formula  symmetry  functional  valence spin splitting [meV]  conduction spin splitting [meV]
Sr2Ti6O11N2  Cm, #8  r2SCAN + spin-orbit coupling  3  0.00